Calculated properties

- Ru(0001) (clean), band of the bend of CH bonded to two C, Pt and Ru (mixed with the C-C stretch of CH bonded to two C, Pt and Ru; the 5th highest in wavenumber of 8 such; 2 modes per cell) at the reacting site after the step Pt(MeCp)Me3 → C9H15Pt* + H* (Pt(MeCp)Me3 dissociates at a C-H bond of the ring's methyl), slab model with a cell area of 1.0 nm²: PBEsol (remark: such values missed their lab check in r2SCAN+rVV10; the product may have lower forms) intensity-weighted mean harmonic frequency 983 1/cm
- Si–As bond rupture of SiF₃–AsH₂, a Si:As cluster model, by water-solvated HF₂⁻, 3 extra explicit H2O, [etchant] = 1 M, associative pathway: ωB97M-V/SMD//B3LYP-D4 (remark: this method missed its lab check; rough, as its top isn't a saddle) ΔG‡(25 °C, largest rise from reactants or any earlier minimum) 32.2 kJ mol⁻¹, log₁₀(k_TST/s⁻¹) per bond (25 °C, [etchant] = 1 M) 7.1, decimal logarithm of the second-order Eyring rate coefficient per bond in dm³ mol⁻¹ s⁻¹ at 25 °C and infinite dilution 7.1
- gaseous Mo(EtCp)(CO)(NO), name: carbonyl(ethylcyclopentadienyl)(nitrosyl)molybdenum: binary-encounter-Bethe (BEB) theory on G0W0 levels//ωB97X-D3(BJ) (remark: not checked against measurements) kiz (Maxwellian, Te = 2 eV) 1.7e-15 m³/s, kiz (Maxwellian, Te = 3 eV) 9.6e-15 m³/s, kiz (Maxwellian, Te = 5 eV) 4.9e-14 m³/s, kiz (Maxwellian, Te = 10 eV) 2.2e-13 m³/s
- bare Nb(110), ordered monolayer of the carboxylic acid C9H18O2 (R-COOH → RCOO* + ½ H2, R = octyl), 3.72 molecules per nm², 2 per cell: r²SCAN+rVV10 on rev-vdW-DF2 geometries (remark: not checked against measurements) substrate work function before coating 4.67 eV
- interstitially incorporated Ge in amorphous In₂O₃, for q = +4, averaged over cells with only the lowest-energy site of each counted: r2SCAN (remark: this method missed its lab check; a learned potential made the glass) distance between Ge and the closest atom 1.75 Å
- bare GaAs(110) surface, reaction MeOH → OMe* + H* (dissociative adsorption), 1.35 nm² simulation cell: rev-vdW-DF2//r²SCAN+rVV10 (remark: r2SCAN+rVV10 missed its lab check on barriers) Ea (relative to the adsorbed state) 1.39 eV, TS energy vs. separated reactants 0.56 eV, reverse barrier 0.52 eV
- ZrO₂:Al (12.5 cat%) in the monoclinic P21/c phase with compensating V_O on 3.12% of sites, film constrained in plane to the (001) net of the polar phase, biaxially strained by +2%, own lowest-energy orientation, alloy modeled by one Zr₂₈Al₄O₆₂ SQS: r²SCAN+rVV10 mass density ρ 5.493 g cm⁻³, effective frequency of the polar lattice vibrations 345 1/cm
- amorphous In-Zn oxide (In:Zn = 1:2), O atom (neighbours Zn at 2.04 Å (which has 4 O), In at 2.12 Å (5 O), In at 2.16 Å (6 O), In at 2.25 Å (6 O)), defect-free, quenched sample 1, 1 eV broadening, energy scale calibrated to ZnO's measured peak: r²SCAN with a full core hole (remark: not checked against measurements; a learned potential made the glass) cross section at the 1st of 2 maxima in the O K-edge NEXAFS spectrum 0.94 Mb, O K-edge absorption cross section at the 2nd of 2 peaks 1.01 Mb
- interstitially incorporated La in amorphous WO₃, charge state q = +3, electron chemical potential at midgap, average over the cells' most stable sites: PBEsol on r²SCAN geometries (remark: not checked against measurements; a learned potential made the glass; the glass settled further in some cells) solution energy relative to bulk La -10.23 eV, solution energy relative to an isolated La atom -14.98 eV
- bare TiN(100), Mg atom (bonded to 6 C, and to N of the surface) of intact adsorbed MgCp2, coverage 0.86 per nm²: r²SCAN ΔSCF on r²SCAN+rVV10 geometries (remark: not checked against measurements; partly dissociated, with a bond stretched by over 18%) core-level Mg 2p3/2 binding-energy shift (relative to Mg bonded to 10 C in gaseous MgCp2, after adding the adsorbate-free surface's work function) -2.33 eV, initial-state part of the Mg 2p3/2 shift (relative to Mg bonded to 10 C in gaseous MgCp2, after adding the adsorbate-free surface's work function) 0.01 eV, final-state (screening) part of the Mg 2p3/2 shift (relative to Mg bonded to 10 C in gaseous MgCp2, after adding the adsorbate-free surface's work function) -2.34 eV
- (101) facet of SiO₂ in the α-cristobalite phase capped with 4.9 OCH₃ per nm², surface O atom (bonded to C and Si, and to Al of the adsorbate; 0.9 Å below the adsorbate-free surface's top heavy atom) beside reacted AlMe2Cl (split into CH3AlCl (on O) and C2H6 (with CH3 from the slab, with no bond to the surface)), adsorbed at an areal density of 0.61/nm²: r²SCAN+rVV10 (remark: other products may be lower) O–C bond length 1.47 Å, O–Si bond length 1.68 Å, d(O–Al_ads) 1.98 Å
- first intermediate in the aqueous cleavage of the Si-H bond of Si(OSiH3)(SiH3)2-H (a cluster model of silicon's native oxide) by water (helped by H3PO4), 3 further explicit waters, etchant at 1 mol/L, associative path; at this point: adduct: ωB97M-V/SMD//B3LYP-D4 Si(central)–H(leaving) Wiberg index 0.76, q_IAO(central Si) 0.73 e, IAO charge q(H) of the leaving atom -0.26 e
- GaSb in F-43m, Zn on Ga's site at the Ga core of the 30° Shockley partial, Burgers vector 1/6⟨112⟩, line along ⟨110⟩, glide plane (111), core structure: glide set, with its core atoms paired along the line, one defect per 17.3 Å of line: r2SCAN (remark: this method missed its lab check in Si; only the best place tried, as it's hardly bound or is repelled; includes the potential of a charged line, which depends on the cell) defect–dislocation interaction energy at defect charge q = -1, with attraction counted as positive 0.00 eV
- platinum dialuminide (PtAl₂) in Fm3̄m, #225, vacancy-mediated migration of Mg, substituting for Al, as a complex with a vacant Al site: RPBE on r²SCAN geometries (remark: not checked against measurements; activation energies built on it missed their lab check) barrier to long-range 3D migration 0.87 eV, E_saddle,max (solute hops) − E_min (solute–vacancy pair) 0.41 eV
- β-PbF2(111), reaction Pb* + TMEDA(g) → Pb(TMEDA)* (TMEDA = tetramethylethylenediamine) at a top Pb atom (originally bonded to 7 F), 1.35 nm² cell: ωB97M-V//r²SCAN+rVV10 (remark: not checked against measurements) energy change on ligand uptake -1.10 eV
- Ga vacancy near the interface of SiO₂ on the polar faces of Al₀.₂₅Ga₀.₇₅N, interface 2: N-polar Al₀.₂₅Ga₀.₇₅N(0001̄) against SiO₂, site 3.9 Å into Al₀.₂₅Ga₀.₇₅N with 4 N neighbours: HSE06 (remark: one site in one model; the defect moves or rebonds away from this site; not converged with the cell's size; a broken-symmetry spin state; this method missed its lab check) U_eff (q = +2) 0.86 eV
- O vacancy near the interface of monoclinic ZrO₂(001) on amorphous SiO₂, 0.8 Å from interface 2 on the m-ZrO₂ side, 2-fold Zr-coordinated site: HSE06 (remark: one site in one model; one charge is only metastable; a lower electronic state wasn't relaxed; this method missed its lab check) defect level (-1/-2) measured from the valence band edge of monoclinic ZrO₂ 5.58 eV, (-1/-2) charge transition level below the CBM of monoclinic ZrO₂ -0.37 eV, ε(-1/-2) − E_VBM, a-SiO₂ 6.21 eV, E_CBM(a-SiO₂) − ε(-1/-2) 1.27 eV
- surface reaction CH₃OH_ads → CH₂OH_ads + H_ads on Mo(110) with 7.1 × 10¹⁴ cm⁻² of preadsorbed CO, periodic surface cell of 1.12 square nanometres: optB88-vdW//rev-vdW-DF2 (remark: the same calculation in rev-vdW-DF2 missed its lab check on clean surfaces' barriers; any barrier to entering the layer is left out) transition-state energy relative to the gas-phase reactant -0.41 eV
- in-plane O diffusion at the Rh(111)/TiN(111) coincidence interface (N-terminated TiN), 16:13 heterointerface supercell, azimuthal angle 13.9°, misfit strain of -0.4% and -0.4% accommodated in TiN: r2SCAN (remark: this method missed its lab check; an idealized interface; metastable, as the host can rebuild around the defect) energy change on segregation from the lowest-energy site in bulk Rh (negative if energetically favourable) -1.21 eV
- cubic Y2O3 in Ia-3, Ge on Y's site next to a vacancy of O, charge 0, spin 1/2, on the Y site with 6 O at a mean 2.28 Å, about C1 symmetry: HSE06 (remark: this charge is never the stable one) summed spin population Σρ(Ge) 0.39 electrons, summed spin population Σρ(O) 0.29 electrons, summed spin population Σρ(Y) 0.32 electrons
- ferroelectric Pca2_1 HfO₂(001) film sandwiched between W(110) electrodes under short-circuit conditions, 8 cation planes thick, bcc W strained to fit the film, abrupt single-domain model, polarization counted from cubic fluorite, with 1/2 N added for each outermost cation at its top interface, polarized away from the top interface: PBEsol on r²SCAN+rVV10 geometries (remark: not checked against measurements) top-interface CBO shift from the stoichiometric-interface value 0.06 eV
- silicon nitride wet-etch step in which aqueous HF with HCl breaks the Si-N bond of the model cluster Si(NHSiH₃)₂(NH₂)-NH₂, 1 M pre-complexed etchant, +3 explicit H2O, associative route: ωB97M-V/C-PCM//B3LYP-D4 (remark: this method missed its lab check) Gibbs free energy of the reactant complex relative to the separated reactants at 25 °C -29.3 kJ mol⁻¹, ΔG_TS1 relative to the sum of the isolated reactants (Si–F bond making, T = 25 °C) -10.4 kJ mol⁻¹, Gibbs energy of the addition intermediate at 25 °C measured from the isolated reactants -121.2 kJ mol⁻¹, Gibbs energy of the Si–N cleavage transition state (TS2) at 25 °C measured from the reactants at infinite separation -66.3 kJ mol⁻¹, ΔG(separated reactants → product complex) at 25 °C -163.6 kJ mol⁻¹
- third transition state (TS3) on the pathway in which NH₂O⁻ attacks GeH(OH)₂-SiH₃ (a cluster representing SiGe) in water and cleaves its Ge–Si bond, 3 further explicit waters, etchant at 1 mol/L, associative path; at this point: H transfer: B3LYP-D4/C-PCM Ge–Si_LG distance (LG: leaving group) 4.194 Å, abs(ν_imag) 1116 1/cm
- non-crystalline In–Ga–Zn oxide with [In]:[Ga]:[Zn] = 3:1:1, O atom (bonded to 1 In, 1 Ga and 1 Zn; 3.72 Å from the defect) at an O vacancy with one H 3.6 Å away (charge -1; as H on metal; the missing O was bonded to 2 In and 1 Zn; the metals nearest to the vacant site are In at 1.6 Å, In at 2.1 Å, In at 2.2 Å, Zn at 2.6 Å and Zn at 3.1 Å): HSE06 on r²SCAN geometries (remark: such values missed their lab check; a learned potential made the glass; it may ionize in a larger cell; metals trap two of the electrons, and in HSE06 such forms are almost never as stable as charge +1) ¹⁷O NMR quadrupolar coupling parameter C_Q 4.30 MHz
- P (isolated adatom) on HfO₂ (monoclinic, bare (1̄11) face): r²SCAN+rVV10 nearest O neighbor distance at the minimum-energy binding site 1.68 Å, Δz from the clean surface's topmost atom, at the most stable binding site 1.48 Å, QTAIM (Bader) charge at the minimum-energy site 0.28 e, magnitude of the adatom's Hirshfeld magnetic moment (spin only) at the lowest-energy site 0.78 Bohr magnetons
- gaseous SiH2Br2: ωB97X-D3(BJ) magnitude of the dipole moment 1.16 D
- hexagonal germania, defect pair of an Y substitutional on Ge and an O vacancy defect, charge 0, spin 1/2, about C1 symmetry, nucleus: Ge with 3 O at 1.77 to 1.82 Å, with the most spin: r²SCAN on HSE06 geometries (remark: this charge is never the stable one; the isotropic part lacks core polarization) ⁷³Ge Fermi contact hyperfine interaction -683 MHz, ⁷³Ge axial hyperfine parameter b (defined by A∥ = a + 2b) -20.0 MHz
- cleavage of the W–O bond by aqueous F⁻ in the WO₂(OH)-OWO₂OH cluster model of WO₃, 1 extra explicit water, etchant concentration 1 mol dm⁻³, route on which the metal binds the new group first: PBE0-D3(BJ)/SMD//B3LYP-D4 (remark: this method missed its lab check; in ωB97M-V/SMD it lies below a neighboring minimum, so is no barrier from that side; includes the metal's uptake of water; the metal may hold too few waters; with so few waters the separated reactants lie too high, so the etchant seems too reactive; forms with a further bridge, which can be much lower, were left out) Gibbs energy of the second transition state relative to the separated reactants (W-O forms, W-O breaks and H transfer, 25 °C) -57.4 kJ/mol
- OsAl in Pm-3m, free-standing 2.97 nm thick (110) film, 14 atomic layers, 300 K, current along [1-10]: PBEsol + non-self-consistent spin-orbit coupling on rescaled r²SCAN geometries (remark: not checked against measurements) ballistic conductance per unit width at E − EF = -0.2 eV 34.2 G₀/nm, ballistic conductance per unit width at E − EF = -0.1 eV 33.1 G₀/nm, ballistic conductance per unit width at E − EF = +0.1 eV 31.3 G₀/nm, ballistic conductance per unit width at E − EF = +0.2 eV 29.9 G₀/nm
- NH₂ adsorbed on the clean Ni(100) surface, intact molecule, surface coverage 1.04 nm^-2: RPBE (remark: the same calculation in r2SCAN+rVV10 missed its lab check) energy of adsorption, negative when adsorption is favorable -2.75 eV
- ZB indium(III) phosphide, defect pair of an O substitutional on P and interstitial H, charge +1, spin 1/2, about C3v symmetry, nucleus: P with 4 In at 2.55 to 2.59 Å, 4.11 Å from the atom with the most spin, mean of 6 alike: DD-PBE0 on HSE06 geometries (remark: this charge is never the stable one; the isotropic part lacks core polarization) ³¹P Fermi contact hyperfine constant 3.03 MHz, axial hyperfine parameter b of phosphorus-31 (with A∥ = a + 2b) 3.25 MHz
- (0001)-oriented β-Si₃N₄ with 6.0 NH₂ and 6.0 NH surface species per nm², band of the wag of NH2 bonded to Hf and Si (the lower in wavenumber of 2 such; one mode per cell) at the reacting site before the step N-HfCl2(NH2)* + NH3 → N-HfCl(NH2)2* + HCl (earlier: HfCl4 binds at N-H and loses Cl as HCl, then NH3 replaces the grafted group's Cl with NH2, releasing HCl), slab model with a cell area of 1.5 nm²: r²SCAN+rVV10 (remark: such values missed their lab check in r2SCAN+rVV10) harmonic frequency ω 859 1/cm, harmonic wavenumber after deuteration (H → D) 667 1/cm